Simulation summary

trigonal OSn2Sr6 (space group P-3m1) by PBEsol => second-order elastic constant C44 10.19 GPa, highest Gamma-point phonon wavenumber of the calculated cell 259.9 cm^-1, VRH Poisson's ratio 0.255, polycrystalline longitudinal elastic wave velocity vl 3.473 km/s, isotropic aggregate VS 1.991 km/s, Debye temperature from elastic constants 209.9 K
rhombohedral BGaHf2 (space group R3m) by PET-OMat-S (machine-learned potential) => second-order elastic constant C44 58.32 GPa, highest Gamma-point phonon wavenumber of the calculated cell 554.0 cm^-1, VRH Poisson's ratio 0.276, polycrystalline longitudinal elastic wave velocity vl 4.246 km/s, isotropic aggregate VS 2.361 km/s, Debye temperature from elastic constants 300.3 K